{"formula": "VRh7", "sg": "Fm-3m, no. 225", "xc": "HSE06", "density of states within about 0.4 eV of the Fermi energy [states/eV per atom]": 0.764}
{"formula": "Ti5GeSi2", "sg": "Ama2", "case": "neutral Si interstitial, 32-atom cell", "xc": "optB88-vdW", "density of states within about 0.4 eV of the Fermi energy [states/eV per atom]": 0.705}
{"formula": "NiAs-type aluminum phosphide", "sg": "P6_3/mmc, no. 194", "case": "aluminum-site chromium (Cr_Al), 1 in 18", "xc": "MS1", "density of states within about 0.4 eV of the Fermi energy [states/eV per atom]": 0.121, "spin polarization near the Fermi level [%]": 6.17, "cell spin magnetic moment [μ_B]": 2.95, "largest local spin magnetic moment μ_spin [μ_B]": 2.842}
{"formula": "Ba3Pt7Pd2", "sg": "C2/m, no. 12", "case": "neutral interstitial barium (Ba_i), 36-atom cell", "xc": "MVS", "density of states within about 0.4 eV of the Fermi energy [states/eV per atom]": 0.460}
{"formula": "Au8AgZn5", "sg": "I-4, no. 82", "case": "zinc-site magnesium (Mg_Zn) (site 1 of 2), 1 in 10", "xc": "r2SCAN", "density of states within about 0.4 eV of the Fermi energy [states/eV per atom]": 0.268}
{"formula": "Rb2KAs", "sg": "P6_3/mmc, no. 194", "case": "arsenic-site phosphorus (P_As), 1 in 8", "xc": "PBEsol", "density of states within about 0.4 eV of the Fermi energy [states/eV per atom]": 0.770}
{"formula": "Ti4RhCo", "sg": "P4/mmm, no. 123", "case": "neutral rhodium vacancy defect (Vac_Rh), 24-atom cell", "xc": "PBEsol", "density of states within about 0.4 eV of the Fermi energy [states/eV per atom]": 0.918, "spin polarization near the Fermi level [%]": -0.27, "largest local spin magnetic moment μ_spin [μ_B]": 0.314}
{"formula": "HfZrNb2Sn2", "sg": "I4mm, no. 107", "case": "tin-site gallium (Ga_Sn) (next to 4 Hf, 4 Nb and 1 Zr), 1 in 10", "xc": "HSE06", "density of states within about 0.4 eV of the Fermi energy [states/eV per atom]": 0.477}
{"formula": "VRh2Pt", "sg": "Ama2, no. 40", "xc": "r²SCAN+SOC", "density of states within about 0.4 eV of the Fermi energy [states/eV per atom]": 0.796}
{"formula": "Nb3W9S16Cl2Te6", "sg": "Cm, no. 8", "case": "far pair", "xc": "rVV10", "density of states within about 0.4 eV of the Fermi energy [states/eV per atom]": 0.249}
{"formula": "Hf2TiMoN2", "sg": "Amm2, no. 38", "case": "nitrogen-site sulfur (S_N) (next to 4 Hf, 1 Mo and 1 Ti), 1 in 8", "xc": "HSE06", "density of states within about 0.4 eV of the Fermi energy [states/eV per atom]": 0.401}
{"formula": "Sc3As2Se", "sg": "C2/m, no. 12", "case": "arsenic-site tin (Sn_As), 1 in 10", "xc": "PBEsol", "density of states within about 0.4 eV of the Fermi energy [states/eV per atom]": 0.295}
{"formula": "La2PtPd5", "sg": "Pbam, no. 55", "xc": "r2SCAN", "density of states within about 0.4 eV of the Fermi energy [states/eV per atom]": 0.296}
{"formula": "Mg4IrCu", "sg": "I422", "case": "Pb substituting for Mg, 1 in 32", "xc": "r2SCAN", "density of states within about 0.4 eV of the Fermi energy [states/eV per atom]": 0.291}
{"formula": "1T-titanium diselenide", "case": "titanium-site cadmium (Cd_Ti), 1 in 9", "xc": "r²SCAN+D3(BJ)", "density of states within about 0.4 eV of the Fermi energy [states/eV per atom]": 0.292}
{"formula": "Zr6RhAl2", "sg": "P-62m", "xc": "HSE06", "density of states within about 0.4 eV of the Fermi energy [states/eV per atom]": 0.794}